Computed values

[DFT (LDA)] VSnS4 [P-3m1], +2% uniaxial strain along [1-100]: net magnetic moment = 0.17 μB/atom
[DFT-PBE] Fe₄N [Pm3̄m]: net magnetic moment = 1.99 μB/atom; vs experiment: saturation moment per atom 1.78 μB